Simulation summary

With r²SCAN, we obtain for a freestanding sheet of monoclinic WMoSSe₃ (space group Pm, no. 6) (1L) (remark: doubtful) an ionization potential of 5.73 eV.
Calculations on substitutional gold on the platinum site in orthorhombic Hf₅Co₂Pt (space group Fmmm, no. 69) (1 of 4 replaced) with r2SCAN+SOC yield an electronic DOS in a window of about ±0.4 eV centered on the Fermi energy of 0.978 states/eV per atom.
Calculations on the (110) surface of HfPdCuGa (space group F-43m) (8.8 Å film) with DFT-LDA yield a vacuum work function of 4.35 eV.
With SG4, we obtain for tetragonal SrCu₂SiS₄(100) (space group I-42m, no. 121) (film thickness 6.1 Å) an ionization potential of 4.78 eV.
Calculations on neutral yttrium on the platinum site in cubic YPtAuIn (space group F-43m, no. 216) (32-atom supercell, elemental reference states) with SCAN+rVV10 (remark: doubtful: it includes the strain energy of another functional's geometry) yield a ΔEf of 0.86 eV.
With r²SCAN, we obtain for substitutional tantalum on the nickel site in D019 Ni₃Sn (1 of 18 replaced) a lattice parameter a of 5.320 Å, a cell parameter along the c axis of 4.255 Å, an average distance from the dopant site to its 12 nearest neighbors of 2.677 Å and a relative change in volume per atom of 3.382 %.
With r²SCAN, we obtain for tetragonal ScAlN₂(100) (space group P4/nmm, no. 129) (film thickness 12.3 Å) a calculated minimum direct energy gap of 1.076 eV.
Calculations on Na substituting for Ta in TaGe2 (space group P6222) (16.7% Na) with TASK yield an electronic DOS in a window of about ±0.4 eV centered on the Fermi energy of 0.292 states/eV per atom.
With HSE, we obtain for tetragonal Ti₃Sb(101) (space group I4/mcm, no. 140) (film thickness 11.6 Å) (remark: doubtful: it includes the strain energy of another functional's geometry) a surface energy of 1.56 J/m^2.
With DFT-LDA, we obtain for monoclinic Si₆CSn₃Ge₂ (space group C2, no. 5) (remark: doubtful: it includes the strain energy of another functional's geometry) an E_f of 0.25 eV per atom.
With PET-MAD-S 1.6 (machine-learned potential), we obtain for hexagonal Ba₂AuCuAs₂ (space group P-6m2, no. 187) (remark: without LO-TO splitting) a maximum zone-center phonon frequency (no LO-TO splitting) of 147 cm⁻¹.
Calculations on orthorhombic Co₅CuAl₆(010) (space group Cmmm, no. 65) (film thickness 12.1 Å) with GGA-PBEsol yield a magnetic moment per atom of 0.00 μ_B/atom.